{"compound": "Y5Te", "space_group": "P4/mmm", "system": "(110) surface, 8.0 Å film", "method": "HSE06", "remark": "doubtful: it includes the strain energy of another functional's geometry", "surface energy [J/m2]": 0.86}
{"compound": "beta-strontium orthosilicate", "space_group": "P2₁/c, No. 14", "method": "HSE06", "volume [Å³/atom]": 14.1}
{"compound": "Ga₄Al₂PAs₅", "space_group": "R3, No. 146", "system": "Te substituting for As (site 2 of 3), 1 in 20", "method": "HSE06", "calculated widest gap near the Fermi level [eV]": 1.594, "calculated gap between filled and empty levels [eV]": 0.000}
{"compound": "B₆N₅P", "space_group": "Pmm2, No. 25", "system": "neutral vacant B site (site 4 of 4), 48-atom cell", "method": "r²SCAN", "mean outward shift of the defect site's first shell of neighbours [Å]": -0.037, "largest shift of a host atom [Å]": 0.266}